In2S3 (space group Cmc21), sheet, 1 layer | r2SCAN+D3(BJ)-ATM | me* 0.32 mₑ
monoclinic Ca3PbGe2O8 (space group C2, monoclinic) | SevenNet-0 (machine-learned potential) (remark: doubtful: the cell and its end members may not have kept one structure) | alloy formation enthalpy from the Fddd parent compounds Ca2GeO4 and Pb2GeO4 6.921 meV/atom
Ba2Au3Zn4Ge (space group P-4m2), Ag substituting for Au (5-fold site), 16.7% Ag | HSE06 | DOS within ~0.4 eV of EF 0.373 states/eV per atom
rhombohedral SrB2PtO6 (space group R-3, rhombohedral) | r2SCAN+rVV10 | calculated largest gap near EF 2.725 eV | calculated energy gap between occupied and unoccupied states 2.725 eV
AlB2, thin (11-20)-oriented layer, approximately 8 Å thick, with Cd on the outermost Al sites | MS-PBEl | DOS within ~0.2 eV of EF 0.211 states/eV per atom
monoclinic CdHg2Zn2Te5(100) surface (space group C2, monoclinic), 15.0 Å thick | PBEsol | electron affinity χ 4.35 eV
cubic PtCu (space group Pm-3m, cubic) | r2SCAN | lattice parameter a 2.991 Å | density 16.05 g cm⁻³ | mean nearest-neighbor separation 2.590 Å | average distance from Pt to its 8 nearest neighbors 2.590 Å [experimental value: PtCu (rhombohedral mineral, R-3m): density = 15.63 g/cm³ (calculated from X-ray cell)]
Sn2Si4C3Ge3 (space group P1), neutral Si-on-Sn antisite (next to 1 C), 24-atom cell, from the pure elements | PET-OMat-S (machine-learned potential) | formation energy -0.63 eV